formula	space group	case	functional	remark	result
ordered ScAs0.5Sb0.5	P63/mmc	-	PBEsol	doubtful	density of states within about 0.4 eV of the Fermi energy 0.300 states/eV per atom
NbS	P3m1	Bi substituting for Nb, 1 in 18	PBEsol	-	density of states within about 0.4 eV of the Fermi energy 0.608 states/eV per atom
YCuSi	P4/nmm	neutral Y vacancy, 24-atom cell	HISS	-	density of states within about 0.4 eV of the Fermi energy 0.262 states/eV per atom
Pt7Ag5	C2/m	-	v2-sregTM	-	density of states within about 0.4 eV of the Fermi energy 0.619 states/eV per atom
ZrMo2VS8	Pmm2	Te_S defect (next to 2 Mo and 1 V), 1 out of 16	optB88-vdW	-	density of states within about 0.4 eV of the Fermi energy 0.570 states/eV per atom
Y8ZnAl2	P-1	Sr_Y defect (next to 2 Al, 10 Y and 1 Zn), 1 out of 24	r2SCAN+SOC	-	density of states within about 0.4 eV of the Fermi energy 0.960 states/eV per atom
La3Te4	I-43d	Cl substituting for Te, 1 in 16	PBEsol	-	density of states within about 0.4 eV of the Fermi energy 0.725 states/eV per atom
Hf4N5	I4/m	neutral V_Hf defect, 36-atom host supercell	r2SCAN+SOC	-	density of states within about 0.4 eV of the Fermi energy 0.001 states/eV per atom
δ-AuSn	P63/mmc	Ga_Au defect, 25% Ga-doped	HISS	-	density of states within about 0.4 eV of the Fermi energy 0.319 states/eV per atom
Sn4Te5	P-3m1	S_Te defect (site 1 of 3), 20% S-doped	HSEsol	-	density of states within about 0.4 eV of the Fermi energy 0.367 states/eV per atom
AmOBr	-	Y_Am defect in a sheet, 12.5% Y-doped	PBEsol	doubtful	density of states within about 0.4 eV of the Fermi energy 1.347 states/eV per atom; near-E_F spin polarization 100 %
CaZr3N4	P63/mmc	-	HSE06	-	density of states within about 0.4 eV of the Fermi energy 0.213 states/eV per atom
Sr2Ga3	Cmcm	-	r2SCAN	-	density of states within about 0.4 eV of the Fermi energy 0.531 states/eV per atom
Nb3WMo4	P4/mmm	neutral V_Mo defect (14-fold site), 32-atom host supercell	HSE06	-	density of states within about 0.4 eV of the Fermi energy 0.582 states/eV per atom
Pd3Au	I4/mmm	neutral Au-on-Pd antisite (site 1 of 2), 32-atom cell	r2SCAN	-	density of states within about 0.4 eV of the Fermi energy 1.313 states/eV per atom
IrCo3Ag3Cu	P-4m2	Zn_Ir defect, 1 out of 4	PBEsol	-	density of states within about 0.4 eV of the Fermi energy 1.017 states/eV per atom; near-E_F spin polarization -64.40 %; cell spin magnetic moment 22.35 μB; highest spin moment of any atom 1.784 μB
ordered PtSe1.5Te0.5	P21/m	-	MS-B86bl	-	density of states within about 0.4 eV of the Fermi energy 0.307 states/eV per atom
Sc4CN	C2/m	neutral B_i defect, 36-atom host supercell	r2SCAN	-	density of states within about 0.4 eV of the Fermi energy 0.553 states/eV per atom
Y2RuAgC	P4/mmm	La substituting for Y, 1 in 12	r2SCAN	-	density of states within about 0.4 eV of the Fermi energy 0.436 states/eV per atom
Zr3TiSb2As2	P3m1	neutral Ti-on-Sb antisite (next to 3 Ti and 3 Zr), 32-atom cell	optB88-vdW	-	density of states within about 0.4 eV of the Fermi energy 0.637 states/eV per atom
CaCuPtGe2	I-4m2	-	mBEEF	-	density of states within about 0.4 eV of the Fermi energy 0.423 states/eV per atom
Sr2Au	I4/mcm	Cu_Au defect, 1 out of 8	r2SCAN	-	density of states within about 0.4 eV of the Fermi energy 0.749 states/eV per atom
Ti2CuAl	Pmmm	-	AM05	-	density of states within about 0.4 eV of the Fermi energy 0.926 states/eV per atom
Sc8C3N	R-3m	-	PBEsol	-	density of states within about 0.4 eV of the Fermi energy 0.735 states/eV per atom
La5Ir2Sn	Fmmm	-	AM05	-	density of states within about 0.4 eV of the Fermi energy 0.982 states/eV per atom
Zr2Ti3Si4	P21/c	-	r2SCAN	-	density of states within about 0.4 eV of the Fermi energy 0.583 states/eV per atom
Pd13Te3	Fd-3m	Cd_Pd defect (next to 10 Pd and 4 Te), 1 out of 26	PBEsol	-	density of states within about 0.4 eV of the Fermi energy 0.577 states/eV per atom
MgZr3Ti2	P4/mmm	-	PBEsol	-	density of states within about 0.4 eV of the Fermi energy 1.098 states/eV per atom
1T-PtSe2	P-3m1	Ge substituting for Pt, 1 in 9	HISS	-	density of states within about 0.4 eV of the Fermi energy 0.035 states/eV per atom
TiS	P-6m2	Re_Ti defect, 1 out of 18	HSE06	-	density of states within about 0.4 eV of the Fermi energy 0.272 states/eV per atom
Sc3Ni4Ge4	Immm	As_Ge defect (9-fold site), 1 out of 12	r2SCAN	-	density of states within about 0.4 eV of the Fermi energy 0.493 states/eV per atom
YRuP	P-62m	Co_Ru defect, 1 out of 9	r2SCAN+rVV10	-	density of states within about 0.4 eV of the Fermi energy 0.346 states/eV per atom